Computed values

We ran r²SCAN on an O atom (bonded to 2 In and 2 Zn; 3.64 Å from the defect) at interstitial H (charge +1; as a hydroxyl; nearest metals In at 2.6 Å, In at 2.7 Å, In at 2.8 Å, Ga at 2.8 Å and Zn at 2.9 Å) in a-InGaZnO4 (cooling rate 270 K/ps) (remark: not checked against measurements; a learned potential made the glass; includes a lasting rearrangement of the glass; without the cell's charged background, about 0.2 eV higher per unit of positive charge; with the core hole its sign may differ) and found that its initial-state O 1s binding-energy shift (relative to its element's mean in the defect-free film) is 0.22 eV and its initial-state O 1s binding-energy shift (relative to the same atom without the defect) is -0.01 eV.